First-principles data

At the GGA-PBE level, a sheet of niobium(IV) sulfide shows a density of states within about 0.2 eV of the Fermi level of 0.886 states/eV per atom and a mean in-plane Young's modulus of the sheet of 87.54 N/m.
According to GGA-PBEsol, HgAl2CSi in P3m1 (at 3 GPa) (remark: doubtful) has a density of states within about 0.2 eV of the Fermi level of 0.352 states/eV per atom.
According to LAK, TaNb3N4 in Pmm2 (ε_biax = -1.5% in the (001) plane) has a density of states within about 0.2 eV of the Fermi level of 0.159 states/eV per atom.
According to GGA-PBE, CoCu in Pmmn has a density of states within about 0.2 eV of the Fermi level of 0.872 states/eV per atom, a spin polarisation near the Fermi level of -59.79 % and a largest spin moment on one atom of 1.543 μB.
According to GGA-PBEsol, FeCo2Si6 in P-3m1 has a density of states within about 0.2 eV of the Fermi level of 0.504 states/eV per atom.
At the GGA-PBE level, a sheet of CuFeCl4 (under an in-plane biaxial strain of -0.5%) shows a density of states within about 0.2 eV of the Fermi level of 0.577 states/eV per atom, a spin polarisation near the Fermi level of -97.35 %, a largest spin moment on one atom of 3.796 μB, an energy relative to the unstrained cell of 0.239 meV/atom and a mean in-plane stress, positive in tension of -0.190 N/m.
At the LAK level, V2Nb3CN4 in Immm shows a density of states within about 0.2 eV of the Fermi level of 0.467 states/eV per atom.
According to rVV10, Hg2SSe in Amm2 (at 1 GPa) has a density of states within about 0.2 eV of the Fermi level of 0.394 states/eV per atom and a mean Fermi velocity of 5.503 10⁵ m/s.